formula  system  method  remark  energy of the dissociated state (two OH groups) relative to the molecular state [eV]
water interstitial (H2O or 2 OH) in amorphous In-Ga-Zn oxide of atomic ratio In:Ga:Zn = 3:1:2  at a site beside a void where it rests at charge 0 as two hydroxyls, with O bonded to Ga at 2.10 Å, In at 2.31 Å, In at 2.42 Å, and O bonded to Ga at 1.93 Å, In at 2.12 Å, Zn at 2.40 Å  r²SCAN  a learned potential made the glass; not checked against measurements, and a related check on crystals missed; one site in one model; includes a lasting rearrangement of the glass  -0.96